## decomposition of adsorbed SiHCl3 to adsorbed SiCl3 and adsorbed H on silicon-terminated NbSi2(10-12) with 13.7 preadsorbed silicon atoms per square nanometer, 1.53 nm² cell
RPBE//rev-vdW-DF2 results
remark: the layer has a lower arrangement that the search missed; the surface itself rearranges; the clean surface's value is doubtful
TS energy shift, covered minus clean surface, gas-referenced: 0.41 eV

## aluminium nitride, substitutional carbon on the nitrogen site adjacent to substitutional zirconium on the aluminum site, charge -1, spin 1/2, about Cs symmetry, nucleus: C with 3 Al at 1.89 to 1.91 Å and 1 Zr at 2.14 Å, part of the defect, 2.14 Å from the atom with the most spin
DD-PBE0 on HSE06 geometries results
remark: rough, as it's sensitive to the k-mesh
isotropic ¹³C hyperfine coupling constant: -7.90 MHz
b(¹³C) (where A∥ = a + 2b): 1.63 MHz

## bulk GaP (F-43m) in which 1.56% of the phosphorus sites are occupied by tellurium (impurity density 3.9×10²⁰ cm⁻³), periodic array of neutral dopants, at the undoped r2SCAN lattice, no spin-orbit coupling
r²SCAN results
remark: the same calculation in HSE06 missed its lab check
computed shift in band-gap energy when the undoped host is given as many electrons, balanced by a uniform positive background charge: -0.004 eV

## otherwise H-covered 3C-SiC(001)-2×1, reaction SiH3* + H* → SiH2* + H2(g) (elimination from an adsorbed fragment; the group's H leaves with the other site's H) at the two atoms of one dimer (Si-SiH3 and Si-H), 1.52 nm² cell
r2SCAN+rVV10 results
remark: not checked against measurements; the path's product lies well above the lowest
energy barrier of the reverse surface reaction, from adsorbed products: 0.16 eV